Q: What does RPBE ΔSCF on r2SCAN+rVV10 geometries give for a surface W atom (bonded to 10 W, and to N of the adsorbate; 0.1 Å above the adsorbate-free surface's top heavy atom; one of 3 alike) beside the adsorbed product of the step Hf(NMe2)4 → Hf(NMe2)3* + NMe2* on uncovered (110) face of tungsten (areal coverage of 0.88 per square nanometer) (remark: its lab check passed, but had no case like this; the product may have lower forms)?
A: The binding energy of the W 4f7/2 photoemission line (zero at the Fermi level, calibrated using one measured line) is 31.21 eV and the W 4f7/2 relative binding energy (substrate line set to zero) is -0.18 eV.